Formula & Symmetry & Case & Method & Remark & Result \\
\hline
Nb2C & P-3m1 & (10-10) surface, 10.8 Å film & DFT-PBEsol & - & average DOS within approximately ±0.2 eV of the Fermi level 0.708 states/eV per atom \\
Th4As3PTe4 & I-42m & - & DFT (LDA) & doubtful: it includes the strain energy of another functional's geometry & heat of formation -1.18 eV/atom \\
Ga5PAs4(11-20) slab & R3m & thickness t = 4.0 Å & DFT-PBEsol & - & mean nearest-neighbor separation 2.367 Å; geometric slab thickness excluding atomic radii 2.553 Å; smallest interatomic separation 2.287 Å \\
Al4PAs3 & Amm2 & - & DFT-PBEsol & doubtful & static k value 11.3 \\